First-principles data

compound & symmetry & case & method & result \\
\hline
α-quartz silica & P3$_2$21 & substitutional F impurity at the O site paired with the Si vacancy & PBE0 & E(1+/0) - E$_{VBM}$ 3.04 eV; E(0/1−) - E$_{VBM}$ 4.04 eV; E(1−/2−) - E$_{VBM}$ 5.11 eV \\
(100)-oriented AsPdSe surface & P2$_1$3 & AsSe-terminated, with Pd beneath & r2SCAN & surface energy per unit area 0.48 J/m² \\
scandium gallium nitride (ScGa$_3$N$_4$) & Cm & substitutional Mg impurity at the Ga site, site 2a at 0.24 0 0.9 & r2SCAN with HSE06 band edges & N$_{unpaired}$ (q = +2) 1; N$_{unpaired}$ (q = +1) 0.00; N$_{unpaired}$ (q = 0) 1; N$_{unpaired}$ (q = -1) 0.00 \\
V$_2$O$_5$ (vanadium pentoxide) & Cmcm & Li in an interstitial position & r2SCAN+rVV10 with HSE06 band edges & N$_{unpaired}$ (q = +1) 0.00; N$_{unpaired}$ (q = 0) 1 \\